1. Pt₂SnY₂ [No. 127]: DFT (PBE) magnetic moment 0.00 μB/atom
2. Na2UTe2O10 [C2/m]: r2SCAN meta-GGA magnetic moment 0.00 μB/atom
3. CoMn4O4(PO4) [I-4m2]: r2SCAN meta-GGA magnetic moment 1.14 μB/atom
4. cubic antiperovskite potassium auride oxide: rev-vdW-DF2 magnetic moment 0.00 μB/atom
5. Ca₂Ni₄P₃Si [No. 99]: r2SCAN meta-GGA magnetic moment 0.00 μB/atom
6. Au2SnBr8 [C2/m]: rev-vdW-DF2 magnetic moment 0.00 μB/atom
7. Sc2CAs [P63/mmc]: r2SCAN meta-GGA magnetic moment 0.00 μB/atom
8. Li₂PdSn [No. 216]: r2SCAN meta-GGA magnetic moment 0.00 μB/atom